r²SCAN predicts that ordered InSb₀.₅As₀.₅ (P4̄m2, No. 115) (remark: doubtful: it includes the strain energy of another functional's geometry) has a mixing enthalpy with respect to F4̄3m InAs and F4̄3m InSb of 24.61 meV/atom.